Computed values

When Cu2Zn3NiV4O16 (C2/m) is calculated with r2SCAN+U, the crystallographic density Dx is 4.89 g/cm3 and the energy above the convex hull of competing phases is 39 meV per atom.